We ran HSE06@PBE on Zn3S2Se (space group C222) (-2.4% uniaxial strain along [010]) and found that its calculated smallest valence-to-conduction band gap at the same k-point is 2.040 eV.

We ran GLLB-SC on NbTaLi2O6 (space group R-3) (P = 12 GPa) and found that its calculated smallest valence-to-conduction band gap at the same k-point is 5.548 eV.

We ran HSE06@PBE on ordered Cd0.5Zn0.5S (space group P-4m2) (biaxial ε∥ = +1.5%, (001) plane) and found that its calculated smallest valence-to-conduction band gap at the same k-point is 2.516 eV.

When beta-quartz germanium dioxide is calculated with DFT-PBE, the calculated smallest valence-to-conduction band gap at the same k-point is 3.071 eV. As measured, GeO2 (rutile, P42/mnm) has an optical gap of 5.35 eV (direct-allowed transition).

When ordered Si0.25Ge0.75 (space group P-4m2) (biaxial ε∥ = +3.6%, (001) plane) is calculated with GFN1-xTB (tight binding) (remark: doubtful: the gap is so narrow that the bands may be crossed or inverted), the calculated smallest valence-to-conduction band gap at the same k-point is 0.122 eV.

When ordered Ge0.5Si0.5O2 (space group P6_3) (biaxial ε∥ = -2%, (0001) plane) is calculated with vdW-DF-cx, the calculated smallest valence-to-conduction band gap at the same k-point is 4.290 eV.

We ran HSE06@PBE on ReO3-type aluminum fluoride (biaxial ε∥ = -2%, (001) plane) and found that its calculated smallest valence-to-conduction band gap at the same k-point is 11.15 eV. In experiments on unstrained AlF3 (R-3c), the band gap is 11.0 eV (approximate value).

We ran DFT (LDA) on calcite-type AlBO3 (space group R-3c) and found that its calculated smallest valence-to-conduction band gap at the same k-point is 5.812 eV.

We ran DFT (r2SCAN) on ordered Ge0.25Si0.75O2 (space group C2/m) and found that its calculated smallest valence-to-conduction band gap at the same k-point is 4.823 eV.

We ran LAK on ordered Sn0.5Ge0.25Si0.25 (space group P-4m2) (-1% uniaxial deformation along [110]) and found that its calculated smallest valence-to-conduction band gap at the same k-point is 0.247 eV.

When SnTiBa2O6 (space group Pmm2) is calculated with hybrid DFT (HSE06), the calculated smallest valence-to-conduction band gap at the same k-point is 4.086 eV.

When lanthanum silver oxysulfide (LaAgOS) (space group P3m1) is calculated with hybrid DFT (HSE06), the calculated smallest valence-to-conduction band gap at the same k-point is 1.071 eV.

When rutile titanium dioxide (biaxial ε∥ = -1%, (001) plane) is calculated with DFT (r2SCAN), the calculated smallest valence-to-conduction band gap at the same k-point is 2.221 eV. Experiment gives unstrained TiO2 (rutile, P42/mnm) a smallest direct gap of 3.2 eV.

When 2H-SiC (space group P63mc) (-1% uniaxial strain along [1-100]) is calculated with HSE06@PBE, the calculated smallest valence-to-conduction band gap at the same k-point is 5.044 eV. When unstrained SiC (3C, F-43m) is measured, the smallest direct gap is 6.0 eV (298 K).

When NbTaO5 (space group Pmn2_1) (+3% uniaxial deformation along [001]) is calculated with DFT (r2SCAN), the calculated smallest valence-to-conduction band gap at the same k-point is 3.095 eV.

When AlB7N8 (space group P-6m2) (at 3 GPa) is calculated with DFT (LDA), the calculated smallest valence-to-conduction band gap at the same k-point is 2.239 eV.